First-principles data

At the PET-MAD-S 1.6+D3(BJ) (machine-learned potential) level, AgNaFr2S2 in C2/m, monoclinic shows an energy of mixing from FrAgS and FrNaS in the Cmcm structure of -6.405 meV/atom.